| formula | symmetry | case | method | remark | net μ$_{spin}$ per cell [Bohr magnetons] | largest single-site spin moment (m$_{max}$) [Bohr magnetons] |
|---|---|---|---|---|---|---|
| ordered W$_{0.75}$Mo$_{0.25}$O$_{3}$ | #99 | neutral W vacancy (V$_{\mathrm{W}}$) (site 1 of 3), periodic cell with 32 atoms | PBE | doubtful: the moment doesn't fit the electron count, so bands are partly filled on this k-mesh | 5.777 | 1.212 |